Computed values

We ran SCAN+rVV10 on Na2Tl6TeBr7 in Imm2 (close pair) (remark: doubtful: it includes the strain energy of another functional's geometry) and found that its interaction energy of the pair (negative for attraction) is -0.525 eV.
We ran OFR2 on CdIn7P4As3Sb in P1 (middle pair) (remark: doubtful: it includes the strain energy of another functional's geometry) and found that its interaction energy of the pair (negative for attraction) is 0.063 eV.
When Mg11ScB4N12 in Cm (far pair) is calculated with DFT-r2SCAN (remark: doubtful), the interaction energy of the pair (negative for attraction) is -0.313 eV.
We ran HSEsol on Ta₄Co₇IrAl₄ in Immm, orthorhombic (near pair) (remark: doubtful: it includes the strain energy of another functional's geometry) and found that its interaction energy of the pair (negative for attraction) is 0.029 eV.
We ran DFT-HSE06 on Mg₂Zn₄S₅N in Cm, monoclinic (middle dopant pair) (remark: doubtful: it includes the strain energy of another functional's geometry) and found that its interaction energy of the pair (negative for attraction) is -0.205 eV.
We ran MACE-MPA-0 (machine-learned potential) on Au9Cu8Ag in Cm (far pair) (remark: doubtful: the cell, or its vacuum, may be too small for this result) and found that its interaction energy of the pair (negative for attraction) is 0.084 eV.
We ran PET-OMAD-S (machine-learned potential) on HfIn₇Bi₈ in C2, monoclinic (well-separated dopants) and found that its interaction energy of the pair (negative for attraction) is -0.103 eV.
We ran DFT-HSE06 on Zr₂AlFe₇Au₂ in P2₁, monoclinic (middle dopant pair) (remark: doubtful: it includes the strain energy of another functional's geometry) and found that its interaction energy of the pair (negative for attraction) is 0.032 eV.
When Mo₃ScCo₈ in P1, triclinic (near pair) is calculated with r2SCAN+rVV10 (remark: doubtful: it includes the strain energy of another functional's geometry), the interaction energy of the pair (negative for attraction) is -1.766 eV.
We ran DFT (LDA) on Ag₂Cd₄Tl₂S₇Cl in P1, triclinic (middle dopant pair) (remark: doubtful: it includes the strain energy of another functional's geometry) and found that its interaction energy of the pair (negative for attraction) is -0.872 eV.
We ran rVV10 on Ga₉TeSe₅S₃ in P31m, trigonal (near pair) and found that its interaction energy of the pair (negative for attraction) is 0.074 eV.
We ran PBEsol+D3(BJ) on Bi₆S₁₁I in C2/m, monoclinic (near pair) (remark: doubtful: it includes the strain energy of another functional's geometry) and found that its interaction energy of the pair (negative for attraction) is -0.838 eV.
When Ta₂Nb₅MoAsP₇ in Cm, monoclinic (near pair) is calculated with SCAN+rVV10 (remark: doubtful: it includes the strain energy of another functional's geometry), the interaction energy of the pair (negative for attraction) is 0.079 eV.
When Ta₄SbS₇ in P6̄m2, hexagonal (middle dopant pair) is calculated with HSE06+D3(BJ) (remark: doubtful: it includes the strain energy of another functional's geometry), the interaction energy of the pair (negative for attraction) is -0.048 eV.
When HfTi₇Zn₄N₄ in Aem2, orthorhombic (well-separated dopants) is calculated with OFR2 (remark: doubtful: it includes the strain energy of another functional's geometry), the interaction energy of the pair (negative for attraction) is 0.005 eV.
When Fe₈CoPt₅Ni₂ in C2/m, monoclinic (middle dopant pair) is calculated with EAM (force field), the interaction energy of the pair (negative for attraction) is 0.022 eV.
We ran DFT-r2SCAN on Hf₈AgAu₇In₈ in P4̄m2, tetragonal (well-separated dopants) and found that its interaction energy of the pair (negative for attraction) is -0.003 eV.
We ran HSE12s on Al₂Fe₂₅ in I4/mmm, tetragonal (middle dopant pair) (remark: doubtful: it includes the strain energy of another functional's geometry) and found that its interaction energy of the pair (negative for attraction) is 76.10 eV.
We ran WC on Li6Nb2PO6 in P1 (far pair) (remark: doubtful: it includes the strain energy of another functional's geometry) and found that its interaction energy of the pair (negative for attraction) is -0.033 eV.
When Y₇ScSi₈ in C2/m, monoclinic (near pair) is calculated with SevenNet-l3i5 (machine-learned potential), the interaction energy of the pair (negative for attraction) is -0.028 eV.
We ran DFT-PBEsol on CoSi₃₁ in R3, rhombohedral (near pair) (remark: doubtful) and found that its interaction energy of the pair (negative for attraction) is 0.926 eV.
When Sr6Ga9Al13Zn2 in C222 (far pair) is calculated with HISS (remark: doubtful: it includes the strain energy of another functional's geometry), the interaction energy of the pair (negative for attraction) is 0.085 eV.
We ran r2SCAN+D3(BJ) on Bi3Sb9Se10Cl2Te6 in P1 (middle pair) (remark: doubtful: the cells may differ in a second way, such as a distortion that only some of them made, so their differences needn't come from the stated change) and found that its interaction energy of the pair (negative for attraction) is -0.061 eV.
We ran DFT-PBEsol on Sc₁₁Ti₂Cu₁₃O₂₆ in P1̄, triclinic (near pair) (remark: doubtful: the cells may differ in a second way, such as a distortion that only some of them made, so their differences needn't come from the stated change) and found that its interaction energy of the pair (negative for attraction) is -0.144 eV.
We ran DFT-r2SCAN on Ir₄Rh₂Co₂Al₇Ga in C2/m, monoclinic (near pair) and found that its interaction energy of the pair (negative for attraction) is -0.004 eV.
When Sb₁₂P₂Se₁₄Te₇ in P1, triclinic (near pair) is calculated with MACE-MPA-0 (machine-learned potential) (remark: doubtful: it includes the strain energy of another functional's geometry), the interaction energy of the pair (negative for attraction) is 0.031 eV.
When Ge₃Bi₁₀Se₂Te₂₁ in P3, trigonal (well-separated dopants) is calculated with B3LYP (remark: doubtful: it includes the strain energy of another functional's geometry), the interaction energy of the pair (negative for attraction) is -0.156 eV.
We ran PET-MAD-S 1.6 (machine-learned potential) on Ti₁₃Mo₁₃Si₂C₂₄ in P1, triclinic (well-separated dopants) (remark: doubtful: the cells may differ in a second way, such as a distortion that only some of them made, so their differences needn't come from the stated change) and found that its interaction energy of the pair (negative for attraction) is -1.265 eV.
We ran HSEsol on Mn3Ir2Pt10Ga in Pmm2 (close pair) (remark: doubtful: it includes the strain energy of another functional's geometry) and found that its interaction energy of the pair (negative for attraction) is -0.088 eV.
We ran r2SCAN+rVV10 on In₇FeSe₈ in P3m1, trigonal (near pair) (remark: doubtful: it includes the strain energy of another functional's geometry) and found that its interaction energy of the pair (negative for attraction) is 0.062 eV.
We ran OFR2 on Cu₁₀In₅B₅As₂S₁₈ in P1, triclinic (well-separated dopants) (remark: doubtful: it includes the strain energy of another functional's geometry) and found that its interaction energy of the pair (negative for attraction) is -0.021 eV.
We ran DFT-r2SCAN on Hg₃Zn₅FeSe₉ in P31m, trigonal (middle dopant pair) (remark: doubtful) and found that its interaction energy of the pair (negative for attraction) is 0.094 eV.